Relaxed structures from a DFT study of these cases:
- Nb in place of one Ni atom 1.4 Å below the Al-terminated NiAl(100) surface
- Nb in place of one Ni atom 4.3 Å below the Al-terminated NiAl(100) surface

They can include metastable forms, forms that only their symmetry keeps from distorting, and reference structures, such as a clean host or a free molecule. Many lattices were held, and may come from another functional. Learned potentials proposed many of the starting structures, and made any amorphous part.

A slab (40 Al, 1 Nb and 31 Ni atoms), relaxed in rev-vdW-DF2 with the first 24 atoms held:
72
Lattice="8.1419 0 0 0 8.1419 0 0 0 25" pbc="T T F"
Al 2.035 0 5.5
Al 6.106 0 5.5
Al 0 2.035 5.5
Al 4.071 2.035 5.5
Al 2.035 4.071 5.5
Al 6.106 4.071 5.5
Al 0 6.106 5.5
Al 4.071 6.106 5.5
Ni 0 0 6.939
Ni 4.071 0 6.939
Ni 2.035 2.035 6.939
Ni 6.106 2.035 6.939
Ni 0 4.071 6.939
Ni 4.071 4.071 6.939
Ni 2.035 6.106 6.939
Ni 6.106 6.106 6.939
Al 2.035 0 8.379
Al 6.106 0 8.379
Al 0 2.035 8.379
Al 4.071 2.035 8.379
Al 2.035 4.071 8.379
Al 6.106 4.071 8.379
Al 0 6.106 8.379
Al 4.071 6.106 8.379
Ni 0 0 9.841
Ni 4.071 0 9.848
Ni 2.032 2.039 9.833
Ni 6.11 2.039 9.833
Ni 0 4.071 9.837
Ni 4.071 4.071 9.841
Ni 2.032 6.103 9.833
Ni 6.11 6.103 9.833
Al 2.028 0 11.254
Al 6.114 0 11.254
Al 0 2.044 11.264
Al 4.071 2.044 11.254
Al 2.027 4.071 11.263
Al 6.115 4.071 11.264
Al 0 6.098 11.263
Al 4.071 6.099 11.254
Ni 4.071 0 12.642
Ni 0 0 12.683
Ni 2.032 2.039 12.676
Ni 6.11 2.039 12.676
Ni 4.071 4.071 12.683
Ni 2.032 6.103 12.676
Ni 6.11 6.103 12.676
Ni 0 4.071 12.755
Al 2.036 0 14.113
Al 6.107 0 14.113
Al 0 2.021 14.148
Al 4.071 2.035 14.113
Al 2.05 4.071 14.147
Al 6.092 4.071 14.148
Al 0 6.121 14.147
Al 4.071 6.106 14.113
Ni 4.071 0 15.498
Ni 0 -0.001 15.561
Ni 2.063 2.008 15.6
Ni 6.079 2.009 15.6
Ni 4.07 4.071 15.561
Ni 2.063 6.133 15.6
Ni 6.08 6.134 15.6
Nb 0.001 4.071 15.973
Al 2.12 0 17.015
Al 6.022 0 17.016
Al 4.071 1.95 17.016
Al 4.071 6.191 17.015
Al 0 1.79 17.171
Al 2.281 4.07 17.174
Al 5.861 4.072 17.17
Al 0.001 6.351 17.173

A slab (40 Al, 1 Nb and 31 Ni atoms), relaxed in rev-vdW-DF2 with the first 24 atoms held:
72
Lattice="8.1419 0 0 0 8.1419 0 0 0 25" pbc="T T F"
Al 2.035 0 5.5
Al 6.106 0 5.5
Al 0 2.035 5.5
Al 4.071 2.035 5.5
Al 2.035 4.071 5.5
Al 6.106 4.071 5.5
Al 0 6.106 5.5
Al 4.071 6.106 5.5
Ni 0 0 6.939
Ni 4.071 0 6.939
Ni 2.035 2.035 6.939
Ni 6.106 2.035 6.939
Ni 0 4.071 6.939
Ni 4.071 4.071 6.939
Ni 2.035 6.106 6.939
Ni 6.106 6.106 6.939
Al 2.035 0 8.379
Al 6.106 0 8.379
Al 0 2.035 8.379
Al 4.071 2.035 8.379
Al 2.035 4.071 8.379
Al 6.106 4.071 8.379
Al 0 6.106 8.379
Al 4.071 6.106 8.379
Ni 4.076 -0.001 9.839
Ni 2.03 2.036 9.838
Ni 6.109 2.033 9.827
Ni 4.062 4.069 9.835
Ni 8.136 4.072 9.833
Ni 2.034 6.108 9.836
Ni 6.113 6.109 9.841
Ni 0.01 0.001 9.852
Al 2.051 0.005 11.264
Al 6.122 0 11.26
Al -0.001 2.048 11.27
Al 4.068 2.033 11.255
Al 2.01 4.073 11.259
Al 6.097 4.071 11.255
Al 0.005 6.1 11.268
Al 4.078 6.105 11.252
Ni 0.039 0.023 12.678
Ni 4.096 0.008 12.675
Ni 2.049 2.062 12.701
Ni 6.085 2.052 12.668
Ni 4.038 4.057 12.66
Ni 8.092 4.059 12.743
Ni 2.075 6.095 12.683
Ni 6.089 6.084 12.69
Al 2.064 0.014 14.11
Al 6.13 0.027 14.081
Al 2.002 4.075 14.143
Al 0.029 6.111 14.076
Al 8.14 2.039 14.162
Al 4.094 2.103 14.194
Al 6.042 4.029 14.166
Al 4.074 6.034 14.157
Ni 6.157 6.171 15.436
Ni 4.115 8.127 15.499
Ni 2.019 1.985 15.585
Ni 2.015 6.188 15.583
Ni 0.015 8.068 15.552
Ni 6.213 1.897 15.677
Nb 8.03 4.181 16.037
Ni 4.95 4.062 16.382
Al 2.479 4.049 16.82
Al 4.19 1.93 17.012
Al 4.078 6.214 16.969
Al 2.22 0.085 17.068
Al 0.06 1.807 17.145
Al 6.137 8.008 17.073
Al 0.415 6.454 17.438
Al 6.321 5.266 17.897

A slab (40 Al, 1 Nb and 31 Ni atoms), relaxed in rev-vdW-DF2 with the first 24 atoms held:
72
Lattice="8.1419 0 0 0 8.1419 0 0 0 25" pbc="T T F"
Al 2.035 0 5.5
Al 6.106 0 5.5
Al 0 2.035 5.5
Al 4.071 2.035 5.5
Al 2.035 4.071 5.5
Al 6.106 4.071 5.5
Al 0 6.106 5.5
Al 4.071 6.106 5.5
Ni 0 0 6.939
Ni 4.071 0 6.939
Ni 2.035 2.035 6.939
Ni 6.106 2.035 6.939
Ni 0 4.071 6.939
Ni 4.071 4.071 6.939
Ni 2.035 6.106 6.939
Ni 6.106 6.106 6.939
Al 2.035 0 8.379
Al 6.106 0 8.379
Al 0 2.035 8.379
Al 4.071 2.035 8.379
Al 2.035 4.071 8.379
Al 6.106 4.071 8.379
Al 0 6.106 8.379
Al 4.071 6.106 8.379
Ni 0 0 9.85
Ni 4.071 0 9.837
Ni 2.053 2.053 9.834
Ni 6.09 2.052 9.834
Ni 0 4.071 9.837
Ni 4.071 4.071 9.835
Ni 2.052 6.09 9.834
Ni 6.089 6.089 9.834
Al 2.114 0 11.24
Al 6.028 0 11.24
Al 0 2.114 11.239
Al 0 6.027 11.24
Al 4.071 2.049 11.301
Al 2.049 4.071 11.302
Al 6.093 4.071 11.301
Al 4.071 6.093 11.302
Nb 0 0 12.778
Ni 4.071 0 12.758
Ni 6.093 2.049 12.757
Ni 2.051 2.051 12.757
Ni 0 4.07 12.758
Ni 4.071 4.071 12.763
Ni 2.05 6.092 12.758
Ni 6.091 6.091 12.757
Al 4.072 2.046 14.249
Al 2.046 4.072 14.249
Al 6.096 4.069 14.249
Al 4.07 6.096 14.249
Al 2.13 0.003 14.312
Al 0.002 2.129 14.312
Al 8.14 6.012 14.311
Al 6.013 8.14 14.311
Ni 0.001 -0.001 15.686
Ni 4.071 0 15.812
Ni 2.063 2.063 15.8
Ni 6.084 2.058 15.797
Ni 0 4.071 15.812
Ni 4.071 4.071 15.76
Ni 2.058 6.085 15.793
Ni 6.079 6.079 15.797
Al 2.003 0.001 17.133
Al 0.002 2.003 17.133
Al 8.14 6.139 17.133
Al 6.139 8.14 17.133
Al 4.074 2.045 17.16
Al 2.046 4.075 17.16
Al 6.096 4.069 17.16
Al 4.068 6.096 17.16
